DFT results

Pd segregant at the coincidence interface between Cu(111) and β-Si₃N₄(0001), solute replacing the most open Cu atom, one per 0.50 nm², 9:1 surface-cell coincidence, 0° rotation, strain on Si₃N₄ -0.3% and -0.3% by r²SCAN (remark: not checked against measurements; an idealized interface, with no sites tried inside the Si3N4) -> impurity segregation energy with respect to the substitutional position in bulk Cu (negative = attractive) -0.01 eV
monoclinic ZrO₂, space group P21/c, with Ce substituted on 6.25% of the cation sublattice, in-plane lattice fixed to the polar phase's (001) plane at 0% biaxial strain, most stable orientation of this phase, one Zr₃₀Ce₂O₆₄ special quasirandom structure by r²SCAN (remark: not checked against measurements) -> mean strain-clamped static permittivity, electronic plus ionic 21.1, out-of-plane static permittivity at fixed strain, long axis along the film normal and twofold axis in plane 17.7, mean electronic dielectric constant 5.00, lowest principal clamped static permittivity ε^S 17.4, intermediate principal value of the clamped static dielectric tensor 22.6, highest principal component of the static clamped-strain permittivity 23.3
gas-phase ion-pair process e⁻ + Al(OH)₂ → Al(OH)⁺ + OH⁻ + e⁻ by CCSD(T)//ωB97X-D3(BJ) (remark: not checked against measurements) -> thermochemical onset at 0 K 10.55 eV
HfNCl₂* → HfNCl* + Cl* on Hf/N-terminated HfN(100) by r2SCAN+rVV10//rev-vdW-DF2 (remark: this method puts whole depositions too far uphill; the program warned about an electronic state) -> ΔE_rxn (species adsorbed separately) 0.33 eV
B2 PdCu [Pm-3m], single-crystalline, (001) top surface, in-plane current with I ⟂ [100], specularity parameter p = 0 at all surfaces by r2SCAN + a Boltzmann size-effect model (remark: not checked against measurements; its bulk resistivity comes from a calculation that missed its lab check) -> thin-film resistivity at 295 K and 5 nm thickness 20.1 micro-ohm cm, thin-film resistivity at 295 K and 10 nm thickness 12.4 micro-ohm cm, thin-film resistivity at 295 K and 20 nm thickness 8.08 micro-ohm cm
4H-silicon carbide, S substitutional on C (S(C)), h configuration on the C sublattice, M(q = +1) = 1 μ_B, M(q = 0) = 0 μ_B by DD-r2SCAN + one-dimensional multiphonon theory with HSE06 coupling (remark: from an extrapolated curve; near or past the s-wave limit, so it only shows fast capture; such values missed their lab check badly, and real capture can be far faster) -> electron trapping cross-section at 300 K, direct multiphonon mechanism, trap charge +1 before capture 2.2e-13 cm²
amorphous 5:1:6 indium-gallium-zinc oxide, O atom (bonded to 1 In and 2 Zn; 3.95 Å from the defect) at interstitial H (charge +1; as a hydroxyl; nearest metals Zn at 2.6 Å, In at 2.7 Å, In at 2.7 Å, In at 2.9 Å and Zn at 2.9 Å) by r²SCAN (remark: not checked against measurements; a learned potential made the glass; without the cell's charged background, about 0.2 eV higher per unit of positive charge; with the core hole its sign may differ) -> O 1s BE shift (initial state only) vs. mean O BE of the defect-free film 0.15 eV, ΔE_B(O 1s, initial state) with respect to the same site in the defect-free cell 0.09 eV
Zr₅Rh₂In₄ [Pbam], after r2SCAN structural relaxation, unit cell with c < a < b by r²SCAN -> mean Fermi velocity v_F 4.69 ×10⁵ m/s
O vacancy near the interface between amorphous Al₂O₃ and bixbyite In₂O₃(001), Al₂O₃ on top, 5.1 Å into the amorphous Al2O3 from interface 2, total charge +1, reaction: H in the O vacancy → the vacancy + H on a nearby anion by HSE06 + transition-state theory with a kT/h prefactor (remark: one path at one site in one model; not checked against measurements) -> log₁₀ of the forward reaction rate (s⁻¹) including zero-point energy at 125 °C -18.9, log₁₀ of the forward reaction rate (s⁻¹) including zero-point energy at 400 °C -5.7
amorphous In-Ga-O with In:Ga = 1:5, Ga atom (bonded to 4 O; 3.66 Å from the defect) at an O vacancy holding one H (charge -1; as H on metal; the missing O was bonded to 3 Ga; nearest metals Ga at 1.8 Å, Ga at 1.9 Å, Ga at 2.2 Å, Ga at 3.3 Å and Ga at 3.9 Å) by r²SCAN (remark: such values missed their lab check; a learned potential made the glass; metals trap two of the electrons, and in HSE06 such forms are almost never as stable as charge +1; the sign means little, as η is near 1) -> nuclear quadrupole coupling constant C_Q of ⁷¹Ga 14.2 MHz, quadrupolar asymmetry parameter η_Q 0.95
gallium(III) nitride [P6₃mc], Na_i at the (10-10) IDB*, in the q = +1 charge state by PBEsol on r2SCAN geometries (remark: not checked against measurements) -> E_seg at the most favorable fault site, negative for attraction to the fault -1.123 eV
amorphous InGaZnO4 (cooled at 270 K/ps), O atom (bonded to 1 In and 3 Zn; 3.65 Å from the defect) at an O vacancy holding one H (charge +1; as H on metal; the missing O was bonded to 2 In and 2 Zn; nearest metals Zn at 1.7 Å, Zn at 2.0 Å, In at 2.1 Å, In at 3.0 Å and In at 3.5 Å) by r²SCAN (remark: such values missed their lab check; a learned potential made the glass) -> ¹⁷O quadrupole coupling constant (C_Q) 2.90 MHz, quadrupolar asymmetry parameter η_Q 0.49
amorphous In-Ga-Zn oxide (In:Ga:Zn = 5:1:3), O atom (neighbours Zn at 1.92 Å (which has 4 O), Ga at 1.94 Å (5 O), In at 2.19 Å (5 O), In at 2.35 Å (6 O); 3.21 Å from the defect) at an O vacancy (charge +2; the missing O was bonded to 1 Ga and 2 Zn; nearest metals Zn at 2.4 Å, Ga at 2.5 Å, Zn at 2.7 Å, Zn at 3.0 Å and Zn at 3.4 Å), 1 eV broadening, energy scale calibrated to ZnO's measured peak by r2SCAN with half a core hole (remark: such values missed their lab check; a learned potential made the glass; includes a lasting rearrangement of the glass) -> onset energy of the oxygen K-edge NEXAFS spectrum at the 0.25 Mb level 531.79 eV, center of gravity of the O K-edge absorption from 528 to 548 eV 538.78 eV, location of the 1st of 4 maxima in the O K-edge absorption cross-section 534.1 eV, energy of the 2nd of 4 peaks in the O K-edge XANES 536.1 eV, O K-edge photoabsorption peak location (no. 3 of 4) 537.6 eV, energy position of peak 4 of 4 in the O K-edge X-ray absorption near-edge structure 540.0 eV
bare monoclinic WO3(001), ordered monolayer of the alcohol C4H10O (R-OH → RO* + H*, R = butyl, H* on a surface anion), 3.69 molecules per nm², 2 per cell by r2SCAN+rVV10 on rev-vdW-DF2 geometries (remark: not checked against measurements; protons moved, so the layer isn't quite the equation's product) -> average reaction energy per adsorbate (uncoated surface and gas as reference, negative = favourable) -1.59 eV
amorphous In-Ga-O with In:Ga = 1:1, In atom (with a share of the trapped electrons; neighbours O at 2.08, 2.14 and 2.16 Å; nearest metal In at 2.73 Å; 2.53 Å from the defect) at interstitial H (charge -1; as a hydroxyl; nearest metals Ga at 2.3 Å, In at 2.5 Å, In at 2.8 Å, In at 3.1 Å and In at 3.4 Å) by r²SCAN (remark: not checked against measurements; a learned potential made the glass; metals trap two of the electrons, and in HSE06 such forms are almost never as stable as charge +1; includes a lasting rearrangement of the glass; without the cell's charged background, about 0.2 eV higher per unit of positive charge; with the core hole its sign may differ) -> In 1s BE shift (initial state only) vs. mean In BE of the defect-free film -0.33 eV, ΔE_B(In 1s, initial state) with respect to the same site in the defect-free cell 0.16 eV
an isolated pair of neutral S and Mo atoms, lowest electronic state found, classical scattering by the repulsive part of the potential, by centre-of-mass energy by scalar-relativistic CCSD(T) (remark: not checked against measurements; less sure, as one determinant describes the pair poorly) -> σ_m at 100 eV 3.84 Å², σ_m at 300 eV 2.37 Å², σ_m at 1000 eV 1.18 Å², σ_m at 3000 eV 0.569 Å²